Simulation summary

Task: estimate the HISS+SOC result for the (010) surface of Pb3Sn2S2Te3 (space group Cm) (4.4 Å film).
Answer: theoretical minimum vertical band gap 1.626 eV

Task: estimate the rMS-RPBEl result for Ge1 Ni2 (space group P6_3/mmc, #194).
Answer: DOS within ~0.4 eV of E_F 0.563 states/eV per atom

Task: estimate the DFT-r2SCAN result for Rh substituting for Cu in Cu (space group Fm-3m) (1 in 27) (remark: doubtful).
Answer: ΔE_sub -0.12 eV

Q: What does DFT-r2SCAN give for a N dopant on an O site (NO) (next to 3 Ge) in Ge1 O4 Ti1 (space group Pmmm, #47) (3.12% N substitution)?
A: The total spin magnetic moment of the cell is 1 μ_B and the maximum local spin moment is 0.747 μ_B.

Q: What does DFT-r2SCAN give for a N dopant on an O site (NO) in scheelite-type CaMoO4 (space group I4_1/a, #88) (6.25% N substitution)?
A: The total spin magnetic moment of the cell is 1 μ_B and the maximum local spin moment is 0.533 μ_B.

Q: What does DFT-r2SCAN give for Hf1 O6 Pb1 Sr2 (space group P2_1/c, #14)?
A: The electron effective mass m* is 0.50 m_0.

Q: What does DFT-HSE06 give for Cu substituting for Pd (next to 3 Ag, 6 Pd and 5 Sc) in Sc3Pd4Ag (space group R-3m) (1 in 16)?
A: The ΔE_sub is 1.43 eV.

Q: What does rev-vdW-DF2 give for a two-dimensional (2D) nanosheet of Janus SnSSe (5 monolayers) (remark: doubtful: the gap is so narrow that the bands may be inverted)?
A: The harmonic mean of the directional hole effective masses is 0.431 m_0.

Task: estimate the DFT-HSE06 result for a F dopant on a N site (FN) in anti-NiAs-type NbN (5.56% F substitution).
Answer: DOS within ~0.4 eV of E_F 0.152 states/eV per atom

Task: estimate the DFT-r2SCAN result for a Rh dopant on a Cu site (RhCu) in wurtz-stannite Cu2CdSiS4 (on 1 of 8 sublattice sites).
Answer: ΔE_sub 1.58 eV

Task: estimate the DFT-HSE06 result for the (010) surface of In2ZrF6 (space group C2/m) (7.7 Å film).
Answer: theoretical E_gap 4.25 eV

Task: estimate the DFT-PBEsol result for a (110)-oriented Mg1 N2 Zr1 surface (space group I4_1/amd, #141) (14.1 Å slab).
Answer: VBM depth below vacuum 3.96 eV

Q: What does DFT-PBEsol give for Co5 Ir1 Ti6 (space group Immm, #71)?
A: The DOS within ~0.4 eV of E_F is 1.067 states/eV per atom, the spin polarisation near the Fermi level is 16.50 % and the maximum local spin moment is 0.952 μ_B.

Task: estimate the DFT-r2SCAN result for Pb2CN2Br2 (space group C2/m).
Answer: formation energy from the elements -0.55 eV/atom

Task: estimate the r2SCAN+D3(BJ)-ATM result for S substituting for Se (site 3 of 4) in AsSe2 (space group C2/m) (1 in 24).
Answer: ΔE_sub -0.02 eV

Task: estimate the DFT-r2SCAN result for the neutral Pt vacancy (VPt) (site 6 of 7) in Ag3 Pt13 (space group Amm2, #38) (periodic cell with 32 atoms).
Answer: mean outward displacement of first-shell atoms from the defect site -0.047 Å and largest displacement magnitude among host-lattice atoms 0.149 Å

Q: What does DFT-PBEsol give for a (110)-oriented Au3 Bi2 In2 surface (space group C2/m, #12) (12.2 Å slab)?
A: The DOS within ~0.2 eV of E_F is 0.406 states/eV per atom.

Task: estimate the SG4 result for ScPtAu (space group I4mm).
Answer: DOS within ~0.4 eV of E_F 0.477 states/eV per atom

Task: estimate the DFT-PBEsol result for La1 P1 Se1 (space group Pnma, #62).
Answer: harmonic mean of the directional hole effective masses 3.979 m_0

Task: estimate the DFT-r2SCAN result for a (100)-oriented Cs1 H5 K4 surface (space group C2/m, #12) (11.7 Å slab).
Answer: E_vac − E_CBM 0.87 eV

Q: What does OFR2 give for In2CrAlO6 (space group R3)?
A: The electron effective mass m* is 0.33 m_0.

Task: estimate the DFT-HSE06 result for CoNi2Al4 (space group R-3m) (remark: doubtful: it includes the strain energy of another functional's geometry).
Answer: formation energy from the elements -0.61 eV/atom

Task: estimate the DFT-PBEsol result for the (001) surface of CuNiSbS3 (space group P212121) (12.1 Å film).
Answer: VBM depth below vacuum 5.07 eV

Task: estimate the DFT-HSE06 result for an O dopant on a N site (ON) (site 2 of 3) in In3 N7 Sc4 (space group R3, #146) (on 1 of 14 sublattice sites).
Answer: theoretical largest energy gap near the Fermi level 2.986 eV and theoretical HOMO-LUMO gap 0.000 eV

Task: estimate the DFT-r2SCAN result for La3 Nb1 O7 (space group C222_1, #20).
Answer: unit cell dimension a 7.773 Å, b 11.05 Å and c-axis length 7.825 Å

Task: estimate the DFT-HSE06 result for a (110)-oriented Au1 Ga1 surface (space group Pnma, #62) (7.8 Å slab) (remark: doubtful).
Answer: DOS within ~0.2 eV of E_F 0.234 states/eV per atom

Q: What does PET-OMat-S (machine-learned potential) give for an Y dopant on a La site (YLa) in B1 La2 Pd1 Pt6 (space group R-3m, #166) (on 1 of 8 sublattice sites)?
A: The ΔE_sub is 0.20 eV.

Task: estimate the DFT-r2SCAN result for Cd2 Cu1 In1 S4 (space group I-42m, #121).
Answer: electron effective mass m* 0.11 m_0

Task: estimate the DFT-r2SCAN result for a neutral Sr interstitial (Sr_i) in Ga2 Ge1 Sr2 (space group C2/m, #12) (30 atoms per supercell, pure elements as reference).
Answer: defect formation energy 1.98 eV

Task: estimate the DFT (LDA) result for the neutral Cr vacancy (VCr) in Cr3 Hf2 W1 (space group R-3m, #166) (periodic cell with 24 atoms).
Answer: DOS within ~0.4 eV of E_F 0.970 states/eV per atom

Q: What does rev-vdW-DF2 give for a (110)-oriented Ge1 La1 Rh1 surface (space group I4_1md, #109) (7.6 Å slab) (remark: doubtful: it includes the strain energy of another functional's geometry)?
A: The E_surf is 1.26 J m⁻².

Task: estimate the v2-sregTM result for a (11-20)-oriented As1 Cu1 S1 Si1 surface (space group R3m, #160) (9.4 Å slab).
Answer: VBM depth below vacuum 5.20 eV